Computed values

[r²SCAN] Ga dangling bond (backed by three N) after Br addition, near the interface of Si₃N₄ on the polar faces of GaN, d = 0.6 Å into GaN, interface 1: Ga-polar GaN(0001)/Si₃N₄ (remark: one site in one model; the defect moves or rebonds away from this site; the site was built around H, so may be tight; a lower structure may be missing; the passivant also bonds to other atoms; not checked against measurements): binding energy (positive if bound) relative to a free Br atom (Fermi level at the CBM of GaN) = 1.42 eV
[PBEsol on HSE06 geometries] wurtzite aluminum nitride, pair made of an Y substitutional on Al and a Zn substitutional on Al, charge +1, spin 1, about C1 symmetry, nucleus: N with 3 Al at 1.91 Å and 1 Zn at 2.19 Å, 3.31 Å from the atom with the most spin: isotropic ¹⁴N hyperfine coupling a = 4.33 MHz, axial ¹⁴N hyperfine coupling b (A∥ = a + 2b) = 8.45 MHz, quadrupole coupling eQVzz/h of ¹⁴N = 3.47 MHz, net spin on the atom (in its Voronoi cell) = 0.363 electrons
[r²SCAN] alpha-Al2O3 (R-3c), C on Al's site next to Ga on Al's site, charge +2, C1 symmetry, atom: the defect's C, with 3 O as neighbours (remark: a nearby empty level may soften the modes too much): single-atom (Einstein) wavenumber (stiffest axis, with all other atoms held) = 1245 cm-1, single-atom (Einstein) wavenumber (middle axis, with all other atoms held) = 1216 cm-1, single-atom (Einstein) wavenumber (softest axis, with all other atoms held) = 726 cm-1
[LAK with a full core hole on r2SCAN geometries] amorphous In-Ga-Zn-O (In:Ga:Zn = 10:1:1), O atom (neighbours Zn at 1.91 Å (which has 4 O), In at 2.13 Å (6 O), In at 2.21 Å (5 O), In at 2.50 Å (6 O)), pristine, quenched model 7, 1 eV broadening, energies calibrated against the measured ZnO peak (remark: such values missed their lab check; a learned potential made the glass): onset of the O K-edge absorption (where the cross-section reaches 0.25 Mb) = 531.18 eV, centroid of the O K-edge absorption (over 528 to 548 eV) = 538.25 eV, peak energy of the O K-edge absorption (1st of 2 peaks) = 533.3 eV, peak energy of the O K-edge absorption (2nd of 2 peaks) = 538.8 eV
[LAK on r2SCAN geometries] a-GaZnO (Ga:Zn = 1:2), O atom (bonded to 1 Ga and 3 Zn; 3.38 Å from the defect) at an O vacancy (charge 0; the missing O was bonded to 4 Zn; nearest metals Zn at 1.4 Å, Zn at 1.4 Å, Zn at 1.7 Å, Zn at 3.1 Å and Zn at 3.4 Å) (remark: such values missed their lab check; a learned potential made the glass; the sign means little, as η is near 1): quadrupole coupling C_Q of ¹⁷O = -1.87 MHz
[r2SCAN-D4//ωB97X-D3(BJ)] gas-phase reaction Ru(C2H5)Cp(CO)2 + Si(NH2)4 → Ru(C2H5)(NH2)(CO)2 + Si(NH2)3(cyclo[CHCHCHCHCH]), second reactant: a molecular model of an amino group; surface modeled: silicon nitride (remark: not checked against measurements): reaction enthalpy at 298 K = 233.0 kJ/mol
[rev-vdW-DF2] reaction (CH3)2NNH2* → N(CH3)2* + NH2* on Ir(111) precovered with 2.5 Me-amd per nm², 1.61 nm² cell, Me-amd: N,N'-dimethylacetamidinate (remark: this method missed its lab check on clean surfaces' barriers): activation barrier from the adsorbed reactant = 0.21 eV
[HSE06] wurtzite GaN with Sr on 8.33% of the cation sites and Zr on 8.33% of the cation sites, stress-free, one quasi-random Ga40Sr4Zr4N48 cell (remark: not checked against measurements): static permittivity perpendicular to c (at fixed strain) = 10.61, static permittivity along c (at fixed strain) = 12.57
[RPBE//rev-vdW-DF2] net reaction Ni(PF₃)₄(g) + 2SiCl₄(g) + 4H₂(g) = NiSi₂(s) + 4PF₃(g) + 8HCl(g) (remark: this method missed its lab check, putting depositions too far uphill): reaction free energy with each gas at 1 bar (400 °C) = 0.23 eV
[HSE06] wurtzite gallium(III) nitride (No. 186), Ta interstitial, total spin moment of 0 μB in the +3 charge state and 1 μB in the +2 charge state (remark: the same atoms are lower as another defect; from an extrapolated curve; such barriers missed their lab check, and real ones can be far lower): classical capture barrier from the configuration-coordinate curves (electron capture at charge +3) = 0.08 eV
[ωB97M-V/SMD//B3LYP-D4] Si-O bond breaking by HF(aq) in SiO₂ modeled as a Si(OH)₂F-OSi(OH)₃ cluster, 2 additional explicit water molecules, 1 M etchant, associative mechanism (remark: this method missed its lab check): electronic energy of the product complex relative to the separated reactants = -53.4 kJ/mol
[RPBE//rev-vdW-DF2] CH₂CHCHC adsorbed on Al/Cu-terminated η2-CuAl (001) (b < c < a axis convention) (remark: the same calculation in rev-vdW-DF2 missed its lab check): formation energy (against CH4(g) and H2(g)) = 5.63 eV
[rev-vdW-DF2] adsorbed SiH₃ on the mixed Ni/Si-terminated (111) surface of NiSi with an ethylcyclopentadienyl (EtCp) precoverage of 1.9 per nm², in-plane cell area 1.54 nm² (remark: this method missed its lab check on clean surfaces; the clean surface's cell may differ in width): change in adsorption energy from the clean surface (positive if weaker) = 0.01 eV
[r²SCAN] an extra Cr atom in amorphous InGaZnO4, charge +3, mean over cells (remark: a learned potential made the glass): Bader charge of Cr (at the start of migration) = 1.85 e, net spin moment (at the start of migration) = 3 μB, distance from Cr to its nearest atom (at the start of migration) = 1.90 Å, strain energy of the glass (at the start of migration) = 5.61 eV
[HSE06 on r2SCAN geometries] a-GaZnO (Ga:Zn = 5:1), O atom (bonded to 3 Ga; 3.02 Å from the defect) at an O vacancy holding one H (charge -1; as H on metal; the missing O was bonded to 2 Ga and 1 Zn; nearest metals Ga at 1.6 Å, Ga at 1.6 Å, Zn at 2.3 Å, Ga at 2.9 Å and Ga at 3.1 Å) (remark: such values missed their lab check; a learned potential made the glass; metals trap two of the electrons): quadrupole coupling C_Q of ¹⁷O = 6.27 MHz
[r2SCAN+rVV10] amorphous SiO₂ bearing 2.1 trimethylsiloxy (OSiMe3) groups and 2.1 OH per nm², O atom (in C7H6O; bonded to C, and to Si of the surface) of reacted benzaldehyde (turned into C8H9O (with CH3 from the slab, on Si)), surface coverage 0.69 nm⁻² (remark: one small patch, and a learned potential made the glass; the surface is metastable, as it has a lower form; other products may be lower): bond length O-C = 1.43 Å, bond length O-Si (to the surface) = 1.63 Å, height above the adsorbate-free surface's top heavy atom = -1.0 Å